Al₂SiSe in I-42d; the RPA on formation and cohesion (on r2SCAN's orbitals); cohesive energy by the RPA: 3.77 eV per atom; formation energy by the RPA: -0.45 eV per atom
RuNb₂O₅ in Cmcm; r2SCAN meta-GGA; net moment: 0.00 μB per atom
CoTi₂Te₅ in P-3m1; r2SCAN+rVV10; energy of formation: -0.64 eV per atom
Sc₂S₅ in P-1; r2SCAN+rVV10; net moment: 0.00 μB per atom
Ti₂MnIn in P4/mmm; r2SCAN meta-GGA; bulk modulus: 90 GPa
CaIn₃Ge₄ in P3; r2SCAN meta-GGA; energy of formation: -0.18 eV per atom
FePO₄-II; r2SCAN+U; computed least direct gap: 2.32 eV
Co3WN5 in P63mc; r2SCAN meta-GGA; volume: 9.1 Å³ per atom
ZnInGeN3 in Cc; r2SCAN meta-GGA; density: 6.45 g/cm³; energy above competing phases: 23 meV/atom; cohesive energy: 3.92 eV/atom
Rb₃Na₂SiP₃ in Cmce; r2SCAN meta-GGA; electronic permittivity by r2SCAN: 5.37
HfTi2Cr3Ge3 in Amm2, (140) surface; r2SCAN meta-GGA; surface energy: 1.91 J/m²
CrIr₂Ag in C2/m; r2SCAN meta-GGA; net moment: 0.00 μB per atom